First-principles data

Crystal, System, Functional, Remark, (+1/0) charge transition level above the a-InGa3Zn2O8 VBM [eV], "EC − Et (+1/0, a-InGa3Zn2O8) [eV]", (+1/0) charge transition level above the a-Al2O3 VBM [eV], "EC − Et (+1/0, a-Al2O3) [eV]"
hydrogen interstitial near the heterointerface of an amorphous Al2O3 film on amorphous InGa3Zn2O8, "0.6 Å into the amorphous InGa3Zn2O8 from interface 1, bonded to 1 O at charge +1, bonded to 1 Zn at charge -1", DFT-HSE06, one site in one model; one charge is only metastable; its depth differs with its charge; this method missed its lab check, 5.65, -2.79, 5.39, 0.05